crystal & system & theory & remark & change in the cell's dipole moment on adsorption (positive if its positive end points outward) [e Å] & zero-point correction to the adsorption energy [eV] & harmonic entropy of adsorption (250 °C, 1 bar) [J/(mol K)] \\
\hline
amorphous SiO2 with 4.1 OH/nm² & dicarbonyl(cyclopentadienyl)cobalt adsorbed, slab cell with a surface area of 1.45 nm² & r²SCAN+rVV10 & one patch of a glass that a learned potential made; the slab has a lower form & 0.04 & 0.04 & -181 \\